Formula  Symmetry  System  Theory  Remark  Result
4H-SiC  P63mc  Ru on Si's site, 4H polytype, charge +1, spin 1/2, on the hexagonal site of Si, about C1 symmetry, nucleus: C with 3 Si at 1.90 to 1.91 Å and 1 Ru at 1.95 Å, 1.95 Å from the atom with the most spin, mean of 3 alike  DD-PBE0 on HSE06 geometries  sensitive to the k-mesh  isotropic ¹³C hyperfine coupling a -9.35 MHz; axial ¹³C hyperfine coupling b (A∥ = a + 2b) 3.87 MHz; net spin on the atom (in its Voronoi cell) 0.024 electrons
diamond (C)  -  Be–Mg defect pair (Be_{C}–Mg_{C}), charge -1, spin 1/2, about Cs symmetry, nucleus: C with 3 C at 1.49 to 1.50 Å and 1 Mg at 2.01 Å, with the most spin  HSE  -  isotropic ¹³C hyperfine coupling a 126 MHz; axial ¹³C hyperfine coupling b (A∥ = a + 2b) 56.0 MHz; net spin on the atom (in its Voronoi cell) 0.479 electrons; net s spin on the atom (in its PAW sphere) 0.027 electrons; net p spin on the atom (in its PAW sphere) 0.305 electrons
alpha-Al2O3  -  C–Y defect pair (C_{O}–Y_{Al}), charge 0, spin 1, about C1 symmetry, nucleus: C with 3 Al at 1.93 to 2.10 Å and 1 Y at 2.35 Å, part of the defect and with the most spin  DD-PBE0 on HSE06 geometries  -  isotropic ¹³C hyperfine coupling a 29.9 MHz; axial ¹³C hyperfine coupling b (A∥ = a + 2b) -35.2 MHz; net spin on the atom (in its Voronoi cell) 1.494 electrons
m-HfO2  -  C–W defect pair (C_{O}–W_{Hf}), charge +1, spin 1/2, on the O site with 4 Hf at a mean 2.20 Å, about C1 symmetry, nucleus: C with 1 W at 1.91 Å and 3 Hf at 2.33 to 2.44 Å, part of the defect and with the most spin  r2SCAN on HSE06 geometries  this charge is never the stable one; in a test radical the isotropic part was over 25% off the all-electron value  isotropic ¹³C hyperfine coupling a 87.8 MHz; axial ¹³C hyperfine coupling b (A∥ = a + 2b) 57.4 MHz
α-quartz SiO2  -  C–Cu defect pair (C_{O}–Cu_{i}), charge +2, spin 1/2, about C1 symmetry, nucleus: C with 2 Si at 1.84 to 1.85 Å and 1 Cu at 2.11 Å, part of the defect and with the most spin  r2SCAN on HSE06 geometries  may be spin-contaminated; in a test radical the isotropic part was over 25% off the all-electron value  isotropic ¹³C hyperfine coupling a 186 MHz; axial ¹³C hyperfine coupling b (A∥ = a + 2b) -47.4 MHz
β-Ga2O3  C2/m  C on O's site next to Ca on Ga's site, charge 0, spin 1/2, on the O site with 3 Ga at a mean 1.91 Å and the Ga site with 6 O at a mean 2.00 Å, about C1 symmetry, nucleus: C with 1 O at 1.42 Å, 2 Ga at 1.95 to 2.06 Å and 1 Ca at 2.58 Å, part of the defect and with the most spin  PBEsol on HSE06 geometries  -  isotropic ¹³C hyperfine coupling a 72.0 MHz; axial ¹³C hyperfine coupling b (A∥ = a + 2b) 61.4 MHz; net spin on the atom (in its Voronoi cell) 0.655 electrons
sinoite (Si2N2O)  -  C–N defect pair (C_{N}–N_{O}), charge -1, spin 1/2, about C1 symmetry, nucleus: C with 3 Si at 1.79 to 1.82 Å, part of the defect and with the most spin  DD-PBE0 on HSE06 geometries  -  isotropic ¹³C hyperfine coupling a 60.8 MHz; axial ¹³C hyperfine coupling b (A∥ = a + 2b) 65.2 MHz; net spin on the atom (in its Voronoi cell) 0.767 electrons